Calculated properties

electron-induced ionization and fragmentation of an isolated V(SiH₃)₃ molecule into a rearranged V(SiH₃)₂⁺ ion and a neutral SiH₃ fragment (2 outgoing electrons) by PBE0-D3(BJ)//ωB97X-D3(BJ) (remark: not checked against measurements) -> thermodynamic threshold (T = 0 K) 7.32 eV
δ-phase ZnCl₂(100), reaction Zn(NMe2)2* → Zn vacancy + Zn(NMe2)2(g) at a top Zn atom (originally bonded to 4 Cl), 1.82 nm² slab cell by rev-vdW-DF2//r²SCAN+rVV10 (remark: not checked against measurements) -> energy to desorb the etch product 3.21 eV
Ni(CO)₄ adsorbed on the mixed aluminum/nickel-terminated (110) face of NiAl already covered with 6.4 CO species per square nanometer, slab cell with a surface area of 0.94 nm² by rev-vdW-DF2 -> net atoms-in-molecules (AIM) charge of the adsorbate -0.01 e, adsorption-induced work function change -0.20 eV, highest harmonic vibrational frequency of the adsorbate 2100 cm-1
hexagonal TaSi₂ [P6₂22], substitutional ruthenium on the silicon site (Ru_Si) by r²SCAN (remark: not checked against measurements) -> solution energy of Ru relative to bulk Ru and bulk Si 1.50 eV
4H-SiC [P6₃mc], carbon–phosphorus defect pair (Cᵢ–P_Si), 4H polytype, charge 0, spin 1/2, on the hexagonal site of Si, about Cs symmetry, nucleus: P with 4 C at 1.67 to 1.82 Å, part of the defect, 1.67 Å from the atom with the most spin by DD-PBE0 on HSE06 geometries (remark: the isotropic part lacks core polarization) -> isotropic component of the phosphorus-31 hyperfine tensor -52.2 MHz, b(³¹P) (A∥ = a + 2b) -3.74 MHz
otherwise chlorine-covered germanium (001)-(2×1) surface, reaction Si2H6(g) → SiH3* + SiH3* (dissociative adsorption) at the two atoms of one dimer (bare Ge and bare Ge), in-plane supercell area 2.56 nm² by RPBE//r²SCAN+rVV10 (remark: not checked against measurements) -> adsorption energy before reaction (negative if bound) 0.09 eV, overall reaction energy, from the separated reactants to the product -0.98 eV
breakup of the free negative ion MoFCl⁻ into MoF⁻ and Cl fragments by ωB97M-V//ωB97X-D3(BJ) (remark: not checked against measurements; a ground state's spin is unsure) -> ΔE of dissociation at 0 K 5.06 eV
tetragonal GaCaN [P4/nmm], r2SCAN lattice parameters and atomic positions by r²SCAN + Boltzmann transport with a constant mean free path (remark: not checked against measurements) -> orbital MR (B ⊥ I, Bλ = 100 T nm, three-axis average) 0.44 %, orbital MR (B ⊥ I, Bλ = 1000 T nm, three-axis average) 23 %, longitudinal orbital MR (three-axis average, field × mean free path = 100 T nm) 0.12 %, longitudinal orbital MR (three-axis average, field × mean free path = 1000 T nm) 3.4 %
isolated system of one neutral silicon atom and one neutral krypton atom, zero of energy at infinitely separated atoms, lowest electronic state obtained by scalar-relativistic ωB97M-V (remark: not checked against measurements) -> interaction energy ΔE_int at 1.1 Å 73.58 eV, interaction energy ΔE_int at 1.2 Å 50.47 eV, interaction energy ΔE_int at 1.3 Å 34.34 eV, interaction energy ΔE_int at 1.4 Å 23.27 eV, interaction energy ΔE_int at 1.5 Å 15.75 eV, interaction energy ΔE_int at 1.6 Å 10.68 eV
hexagonal Ru [P6₃/mmc], kink in the close-packed steps (A and B in turn) on the (0001) surface, unreconstructed kinked (1̄ 3 2̄ 18) surface with 8.4 Å terraces and a kink every 6.7 Å, A/B step average, mean over Ru sites with CN = 7 (r_cut = 3.15 Å) by PBEsol -> outward displacement from the bulk position normal to the vicinal surface -0.15 Å, average change from bulk in the lengths of bonds to neighboring atoms -2.6 %, centre of the occupied d band (εd − EF) -2.58 eV
gas-phase dissociative electron attachment e⁻ + Al(tBu)3 → Al(tBu)2⁻ + tBu by r²SCAN-D4//ωB97X-D3(BJ) (remark: not checked against measurements) -> thermodynamic threshold (T = 0 K) 1.47 eV
DMATMS/Ta(110) adsorption system with a bare substrate surface, 0.81 intact molecules per nm² by r²SCAN+rVV10 (remark: this method missed its lab check) -> adsorption energy E_ads (negative = exothermic) -1.22 eV
atomic H coadsorbed with 4.5 preadsorbed N(CH₃)₂ per nm² on Mo(110), slab cell with a surface area of 1.12 nm² by optB88-vdW//rev-vdW-DF2 (remark: the same calculation in rev-vdW-DF2 missed its lab check on clean surfaces) -> ΔEf (vs. H₂(g)) -0.67 eV, ΔΔE_ads vs. clean surface (positive = weaker binding) 0.01 eV
clean TiN(100) surface, reaction Ru(EtCp)2 → C14H17Ru* + H* (by C-H scission, on the surface's metal atoms; Ru(EtCp)2 = bis(ethylcyclopentadienyl)ruthenium), A = 1.16 nm², P = 10 Pa by transition-state theory on rev-vdW-DF2//r²SCAN+rVV10 (remark: this method missed its lab check on sticking probabilities; crowded by its periodic images; its electronic state is in doubt) -> Arrhenius activation energy Ea with the adsorbed state as initial state, T = 250 °C 1.18 eV, log10 k_fwd (k_fwd in s⁻¹, adsorbed reactant) at 250 °C 1.8
Al(N(CH3)2)(CH3) adsorbed on Al-terminated γ-TiAl(110) by optB88-vdW//rev-vdW-DF2 (remark: the same calculation in rev-vdW-DF2 missed its lab check) -> formation energy relative to Al(s), CH₄(g), NH₃(g) and H₂(g) 0.25 eV
wet-etch step in which HF in water breaks the Si-O bond of the SiO₂ cluster model Si(OSiH₃)(OH)F-OSiH₃, extra explicit waters: 3, etchant: 1 M, mechanism: associative by ωB97M-V/SMD//B3LYP-D4 (remark: this method missed its lab check) -> electronic energy of the product complex relative to the isolated reactants -36.1 kJ mol⁻¹
HCOOH* → HCO* + OH* on CO-precovered Rh(111) (6.0 CO/nm²), slab cell with a surface area of 1.01 nm² by harmonic transition-state theory on r²SCAN+rVV10//rev-vdW-DF2 (remark: the same calculation in rev-vdW-DF2 missed its lab check on clean surfaces' barriers; the barrier may be too high, as the path starts above the reactants' lowest state; the slab's lower magnetic state isn't used) -> log10(k1/s⁻¹), forward step, T = 200 °C 4.9, log10(k1/s⁻¹), forward step, T = 300 °C 6.1, log10(k1/s⁻¹), forward step, T = 400 °C 6.9, log10 of the site-normalized backward rate constant in s⁻¹ at unit coverages, 300 °C 6.5
CNH(a) → CN(a) + H(a) on the Si-terminated (112) face of the tetragonal polymorph of MoSi₂ by rev-vdW-DF2 (remark: not checked against measurements) -> reaction energy at infinite separation of the adsorbed species -0.12 eV
monoclinic HfO₂, space group P21/c, doped with europium (6.25% of cation sites) and containing 1.56% compensating oxygen vacancies, zero external stress, random alloy modelled by one Hf₃₀Eu₂O₆₃ SQS by PBEsol (remark: not checked against measurements) -> ε∞ (mean) 4.88
baddeleyite-type HfO₂, substitutional lanthanum on the hafnium site (La_Hf), lowest formation energy configuration for each q by HSE06 (remark: not checked against measurements) -> change in defect formation energy at -1.5% volumetric strain under hydrostatic deformation, charge state -1, Fermi level at the VBM 275 meV, change in defect formation energy at +1.5% volumetric strain under hydrostatic deformation, charge state -1, Fermi level at the VBM -283 meV, E_form(ε_biax = -2%) − E_form(ε_biax = 0), (001) plane, q = -1, EF = EV 566 meV, E_form(ε_biax = +2%) − E_form(ε_biax = 0), (001) plane, q = -1, EF = EV -544 meV, ΔEf (q = -1, EF = E_VBM) at -1% strain under uniaxial stress along [100] 116 meV, ΔEf (q = -1, EF = E_VBM) at +1% strain under uniaxial stress along [100] -124 meV
(111)-oriented cubic NiSi₂ surface [Fm3̄m], outer planes as cut: Si/Ni/Si/Si at depths of 0.0/0.8/1.6/3.1 Å by r²SCAN+rVV10//rev-vdW-DF2 (remark: not checked against measurements) -> E_surf 1.38 J/m^2
cubic AlIr [Pm3̄m], randomly placed interstitial N atoms, 2.8 per 100 lattice sites, initial site selected by a machine-learning potential by r²SCAN on PBEsol geometries (remark: the interstitials may not be on their most stable site; many interstitials left their starting site) -> approximate relative contribution of iridium to the PDOS at EF 97 %, approximate relative contribution of aluminum to the PDOS at EF 1 %, approximate relative contribution of nitrogen to the PDOS at EF 1 %
(100)-(2×1) Si₀.₅Ge₀.₅ with one H on each dimer atom, etch step (*Ge)2(*SiH)GeH + F2(g) → (*Ge)2GeHF + *SiHF (F2 breaking the Ge-Si dimer bond), 1.22 nm² slab cell by rev-vdW-DF2//r²SCAN+rVV10 (remark: not checked against measurements; one random arrangement of the alloy) -> reaction energy ΔEr from the isolated reactants to the product -6.79 eV, reaction energy relative to the separated reactants, at the most favorable site found -6.88 eV
cubic Nb [Im3̄m], interstitial hydrogen atom (Hᵢ), in equilibrium with H₂ at 1 bar, compound phases excluded by PBEsol on rescaled r²SCAN geometries (remark: beyond the dilute limit, so only a formal value) -> common logarithm of the equilibrium H-to-host atom ratio in solid solution at 100 °C 3.8, common logarithm of the equilibrium H-to-host atom ratio in solid solution at 400 °C 0.8, common logarithm of the equilibrium H-to-host atom ratio in solid solution at 800 °C -0.5